Relaxed structures from a DFT study of interstitial H near the interface of Al2O3 on In0.5Ga0.5As(110)

They can include metastable forms and reference structures, such as a clean host or a free molecule. Learned potentials proposed many of the starting structures, and made any amorphous part.

A periodic cell (Al60As54Ga30H5In24O90, charge -1), relaxed in r2SCAN:
263
Lattice="11.849 0 0 0 12.4576 0 0.4713 -0.3127 30.4117" pbc="T T T"
As 1.586 4.135 0.225
As 1.548 8.23 0.214
As 7.323 8.289 0.168
As 1.547 12.432 0.327
As 7.669 4.211 0.398
Ga 3.019 6.189 0.54
Ga 8.857 6.467 0.618
Ga 8.903 2.03 0.661
Ga 8.888 10.054 0.733
Ga 2.673 2.089 0.915
Ga 2.621 10.302 0.871
As 7.65 12.301 0.858
H 8.513 12.332 2.099
In 0.148 4.131 2.412
In 6.036 4.18 2.494
In 0.205 8.225 2.461
In 6.018 8.22 2.46
In 0.072 12.412 2.505
As 4.407 2.103 2.644
As 4.378 6.189 2.621
As 10.363 6.21 2.56
As 4.332 10.244 2.631
As 10.361 2.071 2.652
As 10.39 10.262 2.659
In 5.783 12.371 2.727
As 1.664 -0.044 4.629
As 1.648 4.127 4.614
As 7.597 4.116 4.622
Ga 8.974 6.192 4.633
As 1.675 8.225 4.647
As 7.583 8.254 4.594
As 7.551 -0.047 4.699
Ga 8.948 2.036 4.679
Ga 3.016 2.06 4.708
Ga 3.07 6.17 4.689
Ga 3.002 10.313 4.706
Ga 8.942 10.328 4.671
In 11.928 -0.042 6.708
As 10.318 2.022 6.748
In 6.019 4.103 6.722
In 11.918 4.099 6.698
As 10.316 6.17 6.724
In 6.01 8.245 6.696
In 11.906 8.247 6.696
As 4.412 10.327 6.734
As 10.325 10.338 6.721
In 5.999 -0.042 6.799
As 4.4 2.036 6.771
As 4.414 6.169 6.754
As 1.676 -0.05 8.794
Ga 3.029 2.037 8.835
Ga 8.981 2.025 8.831
As 1.656 4.103 8.8
As 7.611 4.093 8.818
Ga 3.029 6.176 8.791
Ga 8.975 6.171 8.809
As 1.662 8.252 8.776
As 7.619 8.25 8.779
Ga 3.036 10.324 8.777
Ga 8.975 10.335 8.788
As 7.613 -0.047 8.859
As 4.426 6.163 10.826
As 4.446 10.318 10.8
As 10.329 10.33 10.85
In 11.942 -0.05 10.881
In 6.003 -0.037 10.928
As 4.402 2.025 10.912
As 10.333 2.024 10.915
In 6.019 4.087 10.904
In 11.946 4.087 10.909
As 10.344 6.166 10.893
In 6.024 8.232 10.857
In 11.94 8.254 10.873
As 1.741 -0.091 12.932
Ga 3.091 6.167 12.883
As 1.734 8.25 12.914
Ga 3.136 10.315 12.869
Ga 8.889 10.349 12.858
As 7.56 -0.019 13.027
Ga 3.092 2.003 13.023
Ga 8.955 2.024 12.989
As 1.742 4.088 12.965
As 7.579 4.103 13.023
Ga 8.968 6.163 12.961
As 7.59 8.225 12.959
In 11.841 -0.12 14.871
In 11.917 8.31 14.941
As 10.249 10.287 14.86
As 4.549 10.382 14.885
As 10.438 2.037 14.987
As 4.367 6.161 14.988
As 10.41 6.158 14.991
In 5.995 4.085 15.15
In 12.024 4.091 15.054
In 5.991 8.214 15.055
As 4.443 1.996 15.156
In 6.213 -0.015 15.323
Ga 2.603 6.451 16.695
Ga 2.982 10.29 16.737
As 1.601 -0.091 16.923
Ga 8.921 10.272 16.935
Ga 2.797 2.029 17.015
As 7.927 3.83 16.992
Ga 9.02 6.024 17.018
As 1.345 8.464 17.149
As 7.578 8.069 17.17
Ga 9.604 1.751 17.323
As 1.498 4.255 17.322
As 7.801 -0.02 17.446
H 3.936 10.373 17.993
H 7.179 3.978 18.302
O 3.596 6.638 18.32
O 10.345 9.992 18.282
O 10.82 2.814 18.45
O 9.994 5.54 18.845
O 3.414 1.445 18.879
O 10.478 0.482 19.019
O 5.009 4.058 19.115
Al 11.355 4.429 19.091
Al 11.005 11.343 19.203
Al 2.119 0.136 19.284
Al 3.828 5.282 19.393
Al 3.893 7.845 19.568
Al 7.068 8.446 19.613
O 5.193 9.024 19.56
Al 9.772 9.097 19.725
O 8.085 9.871 19.704
O 0.816 11.178 19.724
O 8.791 7.654 19.848
Al 11.175 1.818 19.962
Al 4.047 2.675 19.974
O 6.298 11.544 20.063
O 2.805 4.082 20.212
Al 9.029 6.027 20.249
O 3.224 11.274 20.241
O 1.117 1.364 20.254
O 2.325 8.36 20.33
Al 4.882 10.603 20.329
O 5.956 2.277 20.379
Al 6.276 3.995 20.372
O 0.733 5.694 20.406
O 7.378 5.377 20.519
O 4.568 6.497 20.502
Al 1.909 10.102 20.532
Al 6.335 0.656 20.746
O 10.943 3.602 20.733
O 11.311 8.533 20.655
O 10.109 10.746 20.766
Al 8.141 11.188 20.796
Al 0.814 7.388 20.893
O 8.064 0.519 21.106
O 6.734 7.946 21.38
Al 1.697 4.611 21.486
O 3.562 2.132 21.65
Al 5.984 6.307 21.584
O 10.677 1.182 21.678
Al 1.871 1.777 21.787
O 5.476 4.476 21.89
O 9.847 5.937 21.871
O 5.236 0.389 22.043
Al 11.205 9.942 21.986
O 1.213 9.937 22.142
O 5.005 10.156 22.089
Al 9.02 1.406 22.235
Al 10.217 4.198 22.243
O 7.807 10.486 22.425
O 1.163 3.2 22.506
Al 6.502 9.257 22.544
O 8.747 3.14 22.595
O 2.676 5.429 22.696
O 0.607 7.073 22.703
O 1.419 0.483 22.927
Al 4.83 1.947 22.98
Al 10.664 7.152 23.01
Al 11.475 0.412 23.056
O 5.264 6.566 23.152
O 10.415 8.875 23.166
Al 4.758 11.582 23.207
Al 4.381 5.002 23.335
O 11.077 11.228 23.311
O 8.969 0.437 23.715
O 11.151 4.385 23.707
Al 2.004 9.606 23.702
O 2.974 8.146 23.769
O 6.452 1.938 23.86
Al 2.023 6.6 23.903
O 4.274 3.383 24.02
Al 7.974 11.4 24.01
O 4.106 0.709 24.142
Al 7.582 3.281 24.109
O 3.184 10.914 24.075
O 6.255 11.654 24.149
O 6.188 8.728 24.171
Al 0.498 2.982 24.287
O 11.196 1.565 24.355
Al 4.6 7.611 24.385
Al 2.354 0.488 24.459
O 6.886 4.736 24.632
O 10.187 6.721 24.639
Al 10.758 10.025 24.62
O 0.69 9.541 24.845
O 2.069 2.173 24.929
O 3.666 5.991 24.891
O 8.931 10.292 24.994
Al 9.533 1.31 25.219
Al 5.95 0.606 25.265
O 8.809 2.927 25.34
Al 11.28 5.33 25.256
O 0.979 6.365 25.376
Al 3.682 2.75 25.552
O 12.139 3.846 25.823
O 7.676 0.408 25.919
Al 6.652 8.475 25.876
Al 3.32 10.97 25.953
O 2.006 12.166 26.006
O 7.614 6.98 26.056
O 4.974 7.986 26.118
Al 9.358 7.027 26.194
O 4.933 11.445 26.246
O 4.985 1.765 26.326
Al 6.907 5.295 26.271
O 2.682 9.423 26.447
O 10.89 10.311 26.41
Al 3.864 5.555 26.623
O 3.018 3.975 26.691
Al 0.775 9.745 26.701
O 10.275 5.639 26.771
Al 9.062 10.115 26.819
O 10.027 1.45 26.88
O 7.173 9.806 26.901
O 5.439 5.316 27.11
Al 1.256 6.736 27.137
Al 9.035 3.027 27.192
Al 1.348 3.681 27.23
O 9.5 8.381 27.315
O 2.974 6.877 27.445
Al 3.833 8.463 27.404
O 7.806 4.334 27.472
O 12.181 8.154 27.561
Al 5.766 10.714 27.639
Al 7.861 0.358 27.69
Al 1.675 0.299 27.772
O 1.045 2.084 27.837
H 1.346 10.636 27.945
O 0.785 5.238 27.972
O 9.003 11.485 27.998
O 11.82 -0.072 28.065
Al 4.889 1.181 28.078
O 3.338 0.464 28.207
Al 11.18 1.665 28.234
O 7.941 2.008 28.221
O 6.232 -0.137 28.273
O 10.456 3.451 28.322
Al 10.891 5.155 28.372
O 4.723 9.555 28.384
Al 10.732 8.268 28.648
Al 6.866 3.352 28.759
O 5.355 2.573 28.984
Al 10.525 11.638 28.959
O 10.517 6.587 29.36
O 10.58 9.873 29.494
O 10.366 0.908 29.679
H 4.572 5.891 29.813

A periodic cell (Al60As54Ga30H5In24O90, charge -1), relaxed in r2SCAN:
263
Lattice="11.849 0 0 0 12.4576 0 0.4713 -0.3127 30.4117" pbc="T T T"
As 1.672 4.24 0.135
As 1.637 8.334 0.178
As 7.356 8.277 0.199
As 1.634 0.118 0.334
As 7.864 4.181 0.442
Ga 3.111 6.292 0.49
Ga 9.071 1.909 0.634
Ga 8.926 6.478 0.644
Ga 8.932 10.042 0.727
Ga 2.821 2.226 0.799
As 7.717 12.301 0.815
Ga 2.681 10.413 0.857
H 8.534 12.305 2.091
In 0.248 4.19 2.342
In 0.291 8.284 2.436
In 0.171 -0.01 2.513
In 6.145 4.221 2.483
In 6.058 8.262 2.479
As 10.482 2.102 2.625
As 4.478 2.184 2.607
As 4.447 6.214 2.589
As 10.46 6.26 2.556
As 4.402 10.319 2.607
As 10.462 10.306 2.631
In 5.848 -0.001 2.703
As 1.749 -0.013 4.629
Ga 9.016 2.074 4.648
As 1.705 4.159 4.576
As 7.679 4.162 4.619
Ga 9.058 6.237 4.629
As 1.758 8.261 4.62
As 7.653 8.295 4.585
Ga 9.017 10.367 4.65
As 7.62 -0.005 4.67
Ga 3.086 2.103 4.678
Ga 3.14 6.192 4.662
Ga 3.085 10.35 4.697
In 0.143 -0.01 6.699
As 4.462 2.068 6.747
As 10.38 2.053 6.721
In 0.131 4.13 6.672
In 6.085 4.132 6.713
As 4.477 6.196 6.731
As 10.386 6.208 6.719
In 0.132 8.282 6.673
In 6.078 8.271 6.688
As 4.486 10.356 6.722
As 10.389 10.369 6.703
In 6.065 -0.007 6.778
As 1.733 -0.027 8.783
As 7.669 -0.023 8.84
Ga 9.037 2.049 8.815
Ga 3.087 2.061 8.82
As 1.712 4.125 8.776
As 7.669 4.117 8.809
Ga 3.086 6.197 8.773
Ga 9.035 6.196 8.806
As 1.722 8.277 8.759
As 7.677 8.271 8.772
Ga 3.097 10.349 8.762
Ga 9.032 10.358 8.773
As 4.472 6.175 10.814
In 6.07 8.245 10.846
As 4.495 10.336 10.785
As 10.379 10.347 10.834
In 6.052 -0.019 10.913
In 11.992 -0.032 10.871
As 4.448 2.042 10.903
As 10.381 2.041 10.902
In 6.071 4.102 10.897
In 11.997 4.102 10.891
As 10.396 6.181 10.888
In 11.99 8.27 10.858
Ga 8.932 10.357 12.844
As 1.775 -0.082 12.928
Ga 3.127 6.17 12.874
As 7.632 8.233 12.945
As 1.775 8.257 12.902
Ga 3.172 10.325 12.851
As 7.606 -0.009 13.012
Ga 3.13 2.01 13.022
Ga 9 2.033 12.987
As 1.775 4.092 12.955
As 7.624 4.112 13.014
Ga 9.016 6.174 12.964
As 10.281 10.284 14.848
In 11.87 -0.117 14.873
In 11.962 8.319 14.941
As 4.591 10.389 14.854
As 10.457 2.034 15.004
In 12.048 4.085 15.046
As 4.398 6.156 14.978
As 10.447 6.164 15.001
In 6.015 8.211 15.032
In 6.032 4.081 15.142
As 4.467 2 15.16
In 6.243 -0.008 15.305
Ga 2.626 6.439 16.686
Ga 3.048 10.324 16.728
As 1.625 -0.092 16.923
Ga 8.916 10.246 16.907
Ga 2.81 2.028 17.033
As 7.938 3.805 16.998
Ga 9.026 5.999 17.017
As 1.415 8.49 17.135
As 7.577 8.045 17.153
As 1.508 4.253 17.315
As 7.814 -0.046 17.433
Ga 9.648 1.709 17.368
H 4.034 10.46 17.953
H 7.137 4.005 18.268
O 3.583 6.602 18.329
O 10.318 9.967 18.265
O 10.849 2.808 18.478
O 3.392 1.427 18.901
O 9.977 5.515 18.862
O 10.49 0.477 19.003
O 4.974 4.026 19.148
Al 11.363 4.434 19.131
Al 10.97 11.318 19.195
Al 2.099 0.113 19.305
Al 3.788 5.249 19.414
Al 3.849 7.814 19.579
Al 7.022 8.406 19.603
O 5.152 8.992 19.552
Al 9.721 9.07 19.701
O 8.027 9.839 19.674
O 0.781 11.153 19.713
O 8.743 7.622 19.843
Al 11.187 1.801 19.991
Al 4.005 2.648 20.016
O 6.246 11.544 20.069
O 2.76 4.054 20.235
O 3.186 11.236 20.229
O 1.115 1.327 20.304
Al 8.986 5.993 20.253
O 2.279 8.333 20.333
Al 4.843 10.574 20.324
O 5.912 2.25 20.428
Al 6.232 3.965 20.412
O 0.691 5.663 20.393
O 7.338 5.34 20.531
O 4.516 6.472 20.522
Al 1.863 10.078 20.546
O 11.257 8.5 20.628
O 10.053 10.718 20.73
Al 6.275 0.632 20.816
O 10.969 3.578 20.762
Al 8.076 11.17 20.754
Al 0.766 7.365 20.888
O 8.022 0.496 21.102
O 6.694 7.902 21.374
Al 1.639 4.57 21.507
Al 5.927 6.279 21.607
O 10.648 1.151 21.682
O 3.536 2.116 21.695
Al 1.855 1.725 21.861
O 5.426 4.467 21.918
O 9.813 5.893 21.867
Al 11.148 9.913 21.956
O 5.167 0.356 22.102
O 1.135 9.901 22.135
O 4.979 10.119 22.077
Al 8.988 1.374 22.232
Al 10.207 4.16 22.259
O 7.745 10.461 22.383
Al 6.458 9.219 22.526
O 8.736 3.114 22.589
O 1.149 3.164 22.556
O 2.606 5.442 22.69
O 0.544 7.046 22.69
O 1.378 0.46 22.999
Al 4.805 1.948 23.031
Al 10.609 7.114 22.996
Al 11.451 0.38 23.07
O 10.367 8.837 23.142
O 5.181 6.559 23.166
Al 4.71 11.528 23.234
Al 4.289 4.995 23.346
O 10.97 11.206 23.262
O 8.894 0.399 23.702
O 11.126 4.336 23.729
Al 1.966 9.718 23.723
O 6.457 1.937 23.813
O 2.879 8.202 23.824
Al 1.948 6.626 23.898
O 3.083 11.068 23.863
Al 7.908 11.359 23.956
Al 7.566 3.271 24.087
O 4.224 3.391 24.06
O 6.127 8.707 24.155
O 6.203 11.607 24.2
O 4.156 0.793 24.301
Al 0.493 2.881 24.339
O 11.118 1.514 24.376
Al 4.509 7.63 24.376
Al 2.424 0.284 24.543
O 6.92 4.74 24.625
O 10.123 6.677 24.618
Al 10.675 9.999 24.562
O 3.565 6.01 24.884
O 0.641 9.678 24.859
O 8.818 10.218 24.936
O 2.032 2.045 24.987
Al 9.448 1.235 25.22
Al 5.885 0.582 25.308
O 8.785 2.889 25.337
Al 11.244 5.286 25.252
O 0.895 6.372 25.372
Al 3.668 2.625 25.57
O 7.683 0.401 25.939
O 12.096 3.788 25.858
Al 6.563 8.474 25.856
O 7.53 6.989 26.046
O 4.858 8.067 26.1
Al 9.279 7.002 26.151
O 2.091 12.121 26.162
Al 6.832 5.298 26.254
O 10.736 10.287 26.336
O 4.896 11.617 26.349
O 5.163 1.906 26.362
Al 3.762 5.514 26.595
O 2.976 3.912 26.689
O 2.443 9.524 26.727
Al 0.635 9.97 26.715
O 10.208 5.62 26.753
Al 8.975 10.079 26.764
O 10.001 1.361 26.891
O 7.126 9.791 26.898
Al 3.336 11.062 26.944
Al 8.965 3.067 27.125
O 5.357 5.396 27.058
Al 1.167 6.789 27.119
Al 1.328 3.596 27.256
O 9.422 8.345 27.288
O 2.894 6.866 27.423
Al 3.703 8.461 27.384
O 7.755 4.361 27.473
O 12.116 8.24 27.565
Al 5.855 10.821 27.608
Al 7.946 0.381 27.701
Al 1.796 0.307 27.945
O 0.871 1.954 27.864
O 0.74 5.231 27.935
O 9.031 11.438 27.979
O 12.227 11.483 27.964
Al 5.008 1.401 28.1
O 3.331 1.138 28.179
Al 11.032 1.816 28.229
O 4.576 9.771 28.168
O 6.304 -0.065 28.328
O 8.01 2.034 28.253
O 10.371 3.482 28.299
Al 10.86 5.176 28.339
H 2.724 11.367 28.389
Al 10.654 8.235 28.604
Al 10.664 11.465 28.799
Al 6.999 3.404 28.867
O 5.492 2.676 29.153
O 10.503 6.579 29.349
O 10.615 0.709 29.527
O 10.544 9.784 29.501
H 4.675 6.019 29.776

A periodic cell (Al60As54Ga30H5In24O90, net moment 1 μB), relaxed in r2SCAN:
263
Lattice="11.849 0 0 0 12.4576 0 0.4713 -0.3127 30.4117" pbc="T T T"
As 1.715 4.286 0.193
As 7.304 8.321 0.19
As 7.727 4.174 0.414
Ga 3.24 10.57 0.441
As 1.799 0.268 0.55
Ga 3.244 6.197 0.533
Ga 8.835 6.49 0.607
As 1.949 8.374 0.566
Ga 9.007 1.956 0.651
Ga 8.912 10.056 0.701
As 7.705 12.319 0.814
Ga 2.942 2.394 0.973
H 8.547 12.334 2.074
In 0.236 4.231 2.388
As 10.388 6.26 2.528
In 6.079 8.337 2.515
In 0.116 0.048 2.567
As 10.441 2.162 2.624
In 6.178 4.263 2.571
In 0.21 8.29 2.551
As 4.393 10.346 2.646
As 10.443 10.344 2.606
As 4.553 2.21 2.742
As 4.492 6.256 2.652
In 5.879 -0.022 2.761
As 1.736 0.014 4.638
As 1.695 4.187 4.607
As 7.668 8.324 4.61
As 7.645 0.026 4.708
Ga 3.069 2.129 4.743
Ga 9.019 2.111 4.689
As 7.694 4.196 4.686
Ga 3.129 6.217 4.694
Ga 9.06 6.265 4.658
As 1.748 8.283 4.663
Ga 3.079 10.377 4.717
Ga 9.026 10.396 4.674
In 0.142 0.013 6.725
As 10.384 2.076 6.747
In 0.124 4.157 6.712
As 10.387 6.235 6.74
In 0.131 8.304 6.727
In 6.072 8.302 6.706
As 4.471 10.38 6.747
As 10.395 10.392 6.721
In 6.057 0.009 6.803
As 4.453 2.086 6.788
In 6.064 4.158 6.756
As 4.468 6.227 6.752
As 1.729 -0.009 8.802
Ga 9.026 2.068 8.834
As 1.71 4.146 8.801
As 7.66 4.137 8.832
Ga 3.078 6.22 8.798
Ga 9.024 6.216 8.823
As 1.721 8.299 8.797
As 7.669 8.293 8.784
Ga 3.094 10.37 8.794
Ga 9.021 10.379 8.786
As 7.661 -0.003 8.858
Ga 3.077 2.077 8.857
As 4.466 6.191 10.827
As 4.49 10.351 10.808
As 10.367 10.363 10.843
In 6.043 -0.004 10.932
In 11.976 -0.017 10.883
As 4.443 2.056 10.924
As 10.37 2.057 10.912
In 6.06 4.118 10.919
In 11.983 4.118 10.908
As 10.385 6.197 10.9
In 6.061 8.261 10.859
In 11.975 8.287 10.885
Ga 8.917 10.368 12.85
As 1.764 -0.072 12.932
Ga 3.112 6.183 12.879
As 1.763 8.27 12.92
Ga 3.159 10.336 12.866
As 7.596 0.003 13.025
Ga 3.116 2.019 13.033
Ga 8.985 2.046 12.991
As 1.766 4.103 12.963
As 7.614 4.126 13.031
Ga 9.005 6.185 12.974
As 7.624 8.243 12.951
As 10.268 10.29 14.85
In 11.853 -0.113 14.869
As 4.583 10.395 14.86
As 10.45 2.042 14.992
In 12.038 4.092 15.049
As 4.38 6.164 14.979
As 10.443 6.172 15.005
In 5.999 8.215 15.029
In 11.951 8.331 14.958
In 6.007 4.09 15.146
As 4.453 2.004 15.164
In 6.227 -0.002 15.313
Ga 2.607 6.442 16.683
Ga 3.047 10.329 16.733
As 1.612 -0.096 16.91
Ga 8.902 10.248 16.902
Ga 2.794 2.023 17.025
As 7.921 3.814 16.99
Ga 9.02 6.002 17.012
As 7.57 8.044 17.138
As 1.411 8.498 17.15
Ga 9.607 1.73 17.33
As 1.496 4.248 17.322
As 7.802 -0.039 17.435
H 4.036 10.483 17.957
H 7.147 3.989 18.282
O 3.576 6.586 18.318
O 10.308 9.954 18.256
O 10.813 2.8 18.459
O 9.97 5.511 18.849
O 3.382 1.412 18.893
O 10.458 0.46 19
O 4.96 4.011 19.137
Al 11.342 4.417 19.113
Al 10.958 11.309 19.181
Al 2.08 0.106 19.284
Al 3.768 5.229 19.395
O 5.146 8.963 19.53
Al 3.84 7.792 19.57
Al 7.015 8.386 19.579
Al 9.709 9.052 19.685
O 8.017 9.821 19.666
O 0.77 11.15 19.7
O 8.732 7.604 19.826
Al 11.145 1.792 19.962
Al 3.999 2.633 20.001
O 6.239 11.526 20.043
O 2.753 4.036 20.239
Al 8.98 5.979 20.243
O 3.18 11.221 20.22
O 1.08 1.339 20.255
O 2.272 8.316 20.325
Al 4.838 10.55 20.285
O 5.904 2.243 20.417
Al 6.223 3.956 20.395
O 0.683 5.653 20.392
O 7.331 5.324 20.525
O 4.501 6.445 20.514
Al 1.855 10.065 20.514
O 11.229 8.472 20.632
O 10.923 3.57 20.749
O 10.043 10.705 20.723
Al 8.076 11.156 20.738
Al 6.272 0.619 20.769
Al 0.756 7.355 20.878
O 8.007 0.479 21.101
O 6.692 7.877 21.352
Al 1.635 4.576 21.502
Al 5.919 6.264 21.591
O 10.61 1.158 21.671
O 3.517 2.084 21.677
Al 1.82 1.748 21.797
O 5.429 4.445 21.921
O 9.799 5.88 21.866
Al 11.13 9.895 21.943
O 5.01 10.099 22.043
O 5.201 0.359 22.09
O 1.111 9.87 22.097
Al 8.956 1.37 22.233
Al 10.178 4.145 22.256
O 7.764 10.433 22.371
O 1.133 3.168 22.547
Al 6.475 9.189 22.502
O 8.692 3.105 22.613
O 2.606 5.428 22.695
O 0.54 7.026 22.686
O 1.335 0.465 22.908
Al 11.415 0.379 23.038
Al 4.78 1.921 23.009
Al 10.605 7.105 22.984
O 5.172 6.553 23.151
O 10.388 8.829 23.166
Al 4.73 11.505 23.186
Al 4.292 4.986 23.338
O 10.987 11.196 23.253
O 8.873 0.399 23.713
O 11.096 4.293 23.738
Al 1.964 9.694 23.656
O 3.081 11.044 23.727
O 2.869 8.184 23.815
O 6.404 1.924 23.895
Al 1.936 6.608 23.893
Al 7.925 11.329 23.932
O 4.196 3.37 24.04
Al 7.531 3.266 24.115
O 6.165 8.672 24.136
O 6.217 11.592 24.181
O 4.118 0.74 24.262
Al 0.464 2.864 24.327
Al 2.365 0.249 24.388
O 11.102 1.496 24.364
Al 4.505 7.632 24.357
O 10.104 6.645 24.597
Al 10.73 10.006 24.571
O 6.847 4.715 24.671
O 3.571 6.005 24.885
O 0.689 9.643 24.858
O 8.886 10.239 24.932
O 2.001 1.998 24.969
Al 9.451 1.245 25.226
Al 11.21 5.255 25.249
Al 5.89 0.581 25.255
O 8.75 2.883 25.364
O 0.881 6.317 25.365
Al 3.602 2.627 25.522
O 12.064 3.741 25.878
Al 6.55 8.463 25.852
O 1.813 11.916 25.872
O 7.642 0.412 25.965
O 7.51 6.969 26.087
Al 9.266 7.005 26.119
O 4.808 8.158 26.067
Al 6.783 5.288 26.299
O 10.83 10.494 26.341
O 4.883 11.48 26.319
O 4.963 1.758 26.401
Al 0.782 10.448 26.547
Al 3.729 5.554 26.601
O 2.952 3.909 26.688
O 10.157 5.604 26.742
Al 9.014 10.12 26.736
Al 3.233 11.423 26.812
O 10.016 1.398 26.897
O 7.158 9.788 26.851
O 5.309 5.43 27.106
Al 1.14 6.788 27.105
O 2.474 9.822 27.052
Al 8.889 3.032 27.165
O 9.484 8.4 27.185
Al 1.301 3.643 27.269
O 2.868 6.949 27.387
Al 3.698 8.566 27.41
O 7.621 4.262 27.504
Al 5.815 10.674 27.616
Al 7.871 0.316 27.717
O 12.128 8.149 27.667
O 3.278 0.285 28.05
O 0.709 5.227 27.951
O 9.029 11.447 27.981
Al 4.921 1.105 28.079
O 0.919 2.042 28.067
O 0.483 11.614 28.125
Al 11.009 1.871 28.244
O 6.245 -0.189 28.322
O 7.941 1.959 28.286
O 10.306 3.504 28.326
Al 10.813 5.2 28.333
O 4.751 9.551 28.381
Al 10.651 8.247 28.566
Al 1.609 0.452 28.692
Al 10.659 11.483 28.796
Al 6.821 3.265 28.863
O 5.306 2.444 29.1
O 10.42 6.59 29.341
O 10.643 0.729 29.529
O 10.543 9.8 29.476
H 1.544 8.029 29.745
H 4.761 5.957 29.787
